Calculations on Cu9ZrSc2 (#166) with r²SCAN yield a worst-axis ρ0λ of 13.2 ×10⁻¹⁶ Ω m².